{"formula": "Mn_W with an adjacent S vacancy in freestanding single-layer 2H-WS2", "xc": "rev-vdW-DF2", "most stable charge with Fermi level in mid gap [e]": 0.00}
{"formula": "Se vacancy in free-standing monolayer 2H-WSe2 under 4% biaxial tensile strain", "xc": "rev-vdW-DF2", "most stable charge with Fermi level in mid gap [e]": 0.00}
{"formula": "substitutional W on the Mo site in freestanding 2H-MoS2 monolayer", "xc": "DFT-HSE06", "most stable charge with Fermi level in mid gap [e]": 0.00, "only stable charge [e]": 0.00}
{"formula": "H adatom on a freestanding GaS monolayer", "xc": "DFT-HSE06", "most stable charge with Fermi level in mid gap [e]": 1, "highest stable charge [e]": 1, "lowest stable charge [e]": -1}